DFT results

When gaseous [HfI4]2 is calculated with PBE0-D3(BJ), the shortest Hf-I bond length (center to ligand) is 2.678 Å, the longest hafnium-iodine distance from centre to ligand is 3.210 Å, the IAO charge on the central Hf is 0.75 e, the Bader charge of the central Hf atom is 2.08 e and the distance between the two central atoms is 3.772 Å.